Simulation summary

compound & symmetry & case & method & CBM depth below vacuum [eV] \\
\hline
manganese dioxide & - & slab model of the (001) surface, ca. 10 Å thick, outermost oxygen exchanged for sulfur & r2SCAN & 5.9 \\
SrMg2F6 & P-31m & (11-20) surface, 7.9 Å film & HSE06 & 1.8 \\
lead(IV) oxide & C2/m & (110) face, d_slab = 8.8 Å & optB86b-vdW & 6.6 \\
Cs2LiCrBr6 & P-3m1 & (11-20) face, d_slab = 11.2 Å & vdW-DF2 & 4.8 \\